* P substituting for Co at the Σ9 (221)[1-10] symmetric tilt grain boundary in fluorite CoSi2, one solute per 1.27 nm² of boundary area: r²SCAN (remark: not checked against measurements) segregation energy from a substitutional site in bulk CoSi2 (negative if bound) (most stable site) 0.06 eV
* substitution of Si by As at the coincidence interface formed by the Si-terminated (111) surface of CoSi2 and the N-terminated (0001) surface of WC-type TaN, Si-site substitutional solute 3.6 Å off the interface plane, 1 solute per 0.86 nm², 7:12 surface-cell ratio, 10.9° in-plane rotation, TaN under -2.2% and -2.2% strain: r²SCAN (remark: not checked against measurements; an idealized interface, with no sites tried inside the TaN; a lower structure may exist; the clean interface may be only metastable) segregation energy from a substitutional site in bulk CoSi2 (negative if bound) 0.11 eV